First-principles data

Task: estimate the HSE06 hybrid DFT result for Mg4MnSe2Te3 in #44 (remark: not the ground state).
Answer: heat of formation -1.11 eV atom⁻¹

Task: estimate the r2SCAN meta-GGA result for ordered NaIn0.5Ga0.5H2 in #38.
Answer: heat of formation -0.15 eV atom⁻¹

Q: What does r2SCAN meta-GGA give for Ge3S2Se in #63?
A: The heat of formation is -0.15 eV atom⁻¹.

Q: What does MACE-MPA-0 (machine-learned potential) give for Pb2LaNbO6 in #87?
A: The heat of formation is -2.33 eV atom⁻¹.

Q: What does MACE-MPA-0+D3(BJ) (machine-learned potential) give for CdHgZn5Se7 in #160?
A: The heat of formation is -0.58 eV atom⁻¹.

Q: What does PBEsol+D3 give for ordered In0.25Ga0.75Sb in #121 (remark: doubtful: it includes the strain energy of another functional's geometry)?
A: The heat of formation is -0.11 eV atom⁻¹.

Q: What does DFT-LDA give for ordered Hg0.5Cd0.25Zn0.25Te in #82 (remark: doubtful: it includes the strain energy of another functional's geometry)?
A: The heat of formation is -0.22 eV atom⁻¹.

Q: What does r²SCAN+rVV10 give for V2CO in #123 (remark: not the ground state; doubtful)?
A: The heat of formation is -1.32 eV atom⁻¹.

Q: What does DFT (PBEsol) give for Tl2HSI in #99?
A: The heat of formation is -0.41 eV atom⁻¹.

Task: estimate the HSE06 hybrid DFT result for In4SnSb in #99.
Answer: heat of formation 0.05 eV atom⁻¹

Task: estimate the mBEEF result for CoBiS in #31.
Answer: heat of formation -0.21 eV atom⁻¹

Task: estimate the DFT (PBEsol) result for MnCo3B2 in #42.
Answer: heat of formation -0.34 eV atom⁻¹

Task: estimate the MS1 result for Ta2CN in #156.
Answer: heat of formation -0.24 eV atom⁻¹

Task: estimate the r2SCAN meta-GGA result for Zr3PdCu2Al3 in #189.
Answer: heat of formation -0.62 eV atom⁻¹

Task: estimate the r²SCAN+SOC result for Ag8In3Sn in #44 (remark: doubtful: it includes the strain energy of another functional's geometry).
Answer: heat of formation -0.02 eV atom⁻¹

Task: estimate the rVV10 result for GaPV2O8 in #12 (remark: doubtful: it includes the strain energy of another functional's geometry).
Answer: heat of formation -2.02 eV atom⁻¹

Task: estimate the HSE06 hybrid DFT result for LaAuAs in #156 (remark: doubtful: it includes the strain energy of another functional's geometry).
Answer: heat of formation -1.11 eV atom⁻¹

Q: What does MACE-MPA-0 (machine-learned potential) give for ordered Mg0.5Cd0.25Zn0.25Se in #8?
A: The heat of formation is -0.96 eV atom⁻¹.

Q: What does r2SCAN meta-GGA give for Mg2YSi2 in #139?
A: The heat of formation is -0.41 eV atom⁻¹.

Task: estimate the rVV10 result for HfZrPtS6 in #156.
Answer: heat of formation -1.29 eV atom⁻¹

Task: estimate the PET-OMAD-S (machine-learned potential) result for La2YAlN in #123.
Answer: heat of formation -0.77 eV atom⁻¹

Task: estimate the r2SCAN meta-GGA result for MgZnHfO4 in #74.
Answer: heat of formation -2.89 eV atom⁻¹

Task: estimate the HSE06 hybrid DFT result for BeHgZnSe3 in #44.
Answer: heat of formation -0.65 eV atom⁻¹

Q: What does PET-OMAD-S (machine-learned potential) give for In3P2As in #156?
A: The heat of formation is -0.20 eV atom⁻¹.